| crystal | space group | case | theory | remark | result |
|---|---|---|---|---|---|
| iridium silicide (IrSi) | Pnma, No. 62 | vacancy-mediated Ir self-diffusion jump, 3.04 Å jump with fractional vector 0, -0.5, -0.41 | LAK + a wind-force scattering model | the same calculation in r2SCAN missed its lab check; the crystal distorts easily, so it may depend on the cell; may depend on the cell's size; its sign is often wrong in transition metals | electron-wind parameter K = ρZ_wind for I ∥ jump vector, counted negative when the wind drives the atom along the electron flow 259 micro-ohm cm |
| Ta2Si | I4/mcm | jump of one host Si atom into a neighboring Si vacancy, 2.53 Å jump with fractional vector 0, 0, 0.5 | PBEsol + a wind-force scattering model | the same calculation in r2SCAN missed its lab check; the calculated sign isn't robust; its sign is often wrong in transition metals | electron-wind parameter K = ρZ_wind for I ∥ jump vector, counted negative when the wind drives the atom along the electron flow -6 micro-ohm cm |
| Nb | Im-3m, No. 229 | exchange of a solute Zn atom with a neighboring Nb vacancy, 2.86 Å jump with fractional vector 0.5, 0.5, 0.5 | RPBE + a wind-force scattering model | the same calculation in r2SCAN missed its lab check; its sign is often wrong in transition metals | electron-wind parameter K = ρZ_wind for I ∥ jump vector, counted negative when the wind drives the atom along the electron flow 51 micro-ohm cm |
| Au | Fm-3m, No. 225 | exchange of a solute V atom with a neighboring Au vacancy, 2.92 Å jump with fractional vector 0, 0.5, 0.5 | PBEsol + a wind-force scattering model | the same calculation in r2SCAN missed its lab check; the functionals differ widely; not relaxed in its magnetic state | electron-wind parameter K = ρZ_wind for I ∥ jump vector, counted negative when the wind drives the atom along the electron flow -421 micro-ohm cm |
| Al3Ti intermetallic | I4/mmm, No. 139 | vacancy-mediated Ti self-diffusion jump, 3.83 Å jump with fractional vector 0, -1, 0, D022 structure | RPBE + a wind-force scattering model | the same calculation in r2SCAN missed its lab check; another atom leaves its site on the way; its sign is often wrong in transition metals | electron-wind parameter K = ρZ_wind for I ∥ jump vector, counted negative when the wind drives the atom along the electron flow -691 micro-ohm cm |
| platinum silicide (PtSi) | Pnma, No. 62 | vacancy-mediated Si self-diffusion jump, 3.56 Å jump with fractional vector 0.14, -0.5, -0.5 | PBEsol + a wind-force scattering model | the same calculation in r2SCAN missed its lab check; the crystal distorts easily, so it may depend on the cell; its sign is often wrong in transition metals | electron-wind parameter K = ρZ_wind for I ∥ jump vector, counted negative when the wind drives the atom along the electron flow -53 micro-ohm cm; wind effective valence–resistivity product K for current parallel to b (negative for momentum transfer that pushes the atom along the electron flow) -151 micro-ohm cm; electron-wind coefficient K = Z*_wind ρ for current along c (negative for a push along the electron flow) -20 micro-ohm cm |
| Ta | Im-3m, No. 229 | exchange of a solute Ag atom with a neighboring Ta vacancy, 2.86 Å jump with fractional vector 0.5, 0.5, 0.5 | PBEsol + a wind-force scattering model | the same calculation in r2SCAN missed its lab check; the calculated sign isn't robust; its sign is often wrong in transition metals | electron-wind parameter K = ρZ_wind for I ∥ jump vector, counted negative when the wind drives the atom along the electron flow 40 micro-ohm cm |
| molybdenum silicide (Mo3Si) | Pm-3n, No. 223 | vacancy-mediated Mo self-diffusion jump, 2.99 Å jump with fractional vector 0.5, 0.25, -0.25 | PBEsol + a wind-force scattering model | the same calculation in r2SCAN missed its lab check; its sign is often wrong in transition metals | electron-wind parameter K = ρZ_wind for I ∥ jump vector, counted negative when the wind drives the atom along the electron flow -85 micro-ohm cm |
| ScSi | Cmcm | jump of one host Si atom into a neighboring Si vacancy, 3.99 Å jump with fractional vector -1, 0, 0 | RPBE + a wind-force scattering model | the same calculation in r2SCAN missed its lab check; not relaxed in its magnetic state; its sign is often wrong in transition metals | electron-wind parameter K = ρZ_wind for I ∥ jump vector, counted negative when the wind drives the atom along the electron flow -217 micro-ohm cm |
| Rh | Fm-3m | jump of one solute Al atom into a neighboring Rh vacancy, 2.69 Å jump with fractional vector 0, 0.5, 0.5 | PBEsol + a wind-force scattering model | the same calculation in r2SCAN missed its lab check; its sign is often wrong in transition metals | electron-wind parameter K = ρZ_wind for I ∥ jump vector, counted negative when the wind drives the atom along the electron flow 51 micro-ohm cm |
| platinum silicide (Pt2Si) | I4/mmm, No. 139 | vacancy-mediated Pt self-diffusion jump, 2.98 Å jump with fractional vector 0, 0, -0.5 | RPBE + a wind-force scattering model | the same calculation in r2SCAN missed its lab check; the scattering model may not suit this case; the calculated sign isn't robust; its sign is often wrong in transition metals; the jump passes through an intermediate minimum | electron-wind parameter K = ρZ_wind for I ∥ jump vector, counted negative when the wind drives the atom along the electron flow 14 micro-ohm cm |
| Ag | Fm-3m, No. 225 | exchange of a solute Pt atom with a neighboring Ag vacancy, 2.9 Å jump with fractional vector 0, 0.5, 0.5 | r2SCAN + a wind-force scattering model | this method missed its lab check | electron-wind parameter K = ρZ_wind for I ∥ jump vector, counted negative when the wind drives the atom along the electron flow -230 micro-ohm cm |
| Ti5Si3 | P63/mcm | jump of one host Ti atom into a neighboring Ti vacancy, 3.16 Å jump with fractional vector 0, 0.25, 0.5, from the 6g Ti site to an equivalent one | RPBE + a wind-force scattering model | the same calculation in r2SCAN missed its lab check; may be far off, as the crystal has few carriers; rough, as the atom's moment jumps along the path; not relaxed in its magnetic state; its sign is often wrong in transition metals | electron-wind parameter K = ρZ_wind for I ∥ jump vector, counted negative when the wind drives the atom along the electron flow 185 micro-ohm cm |
| Cu | Fm-3m, No. 225 | exchange of a solute Co atom with a neighboring Cu vacancy, 2.53 Å jump with fractional vector 0, 0.5, 0.5 | r2SCAN + a wind-force scattering model | this method missed its lab check; the saddle point is unconfirmed; rough, as its electronic state may switch along the path; the functionals differ widely | electron-wind parameter K = ρZ_wind for I ∥ jump vector, counted negative when the wind drives the atom along the electron flow -122 micro-ohm cm |
| TiSi2 | Cmcm | jump of one host Si atom into a neighboring Si vacancy, 3.15 Å jump with fractional vector 0, -0.19, 0.5, from the 4c Si site whose nearest neighbor is Si at 2.38 Å to the 4c Si site whose nearest neighbor is Si at 2.51 Å | RPBE + a wind-force scattering model | the same calculation in r2SCAN missed its lab check; the scattering model may not suit this case; the calculated sign isn't robust; its sign is often wrong in transition metals | electron-wind parameter K = ρZ_wind for I ∥ jump vector, counted negative when the wind drives the atom along the electron flow -1 micro-ohm cm |
| LiAl intermetallic | Fd-3m, No. 227 | vacancy-mediated Al self-diffusion jump, 2.75 Å jump with fractional vector -0.25, 0.25, 0.25 | RPBE + a wind-force scattering model | the same calculation in r2SCAN missed its lab check; may be far off, as the crystal has few carriers | electron-wind parameter K = ρZ_wind for I ∥ jump vector, counted negative when the wind drives the atom along the electron flow -266 micro-ohm cm |